DFT results

formula & space group & method & formation enthalpy [eV/atom] \\
\hline
jeppeite (K2Ti6O13) & - & r2SCAN & -3.20 \\
HfRhAu & P4/nmm & r2SCAN & -0.73 \\